{"compound": "a-InGaZnO4 (cooling rate 270 K/ps)", "system": "Zn atom (neighbours O at 1.96, 2.10, 2.17 and 2.19 Å; H at 1.65 Å; nearest metal Ga at 2.84 Å; 1.65 Å from the defect) at interstitial H (charge -1; as H on metal; nearest metals Zn at 1.6 Å, In at 1.9 Å, Zn at 2.9 Å, In at 3.1 Å and Ga at 3.2 Å)", "method": "r²SCAN ΔSCF", "remark": "not checked against measurements; a learned potential made the glass; usually not the lowest form at this charge; without the cell's charged background, about 0.2 eV higher per unit of positive charge", "core-level Zn 2p binding-energy shift (relative to its element's mean in the defect-free film) [eV]": 0.24}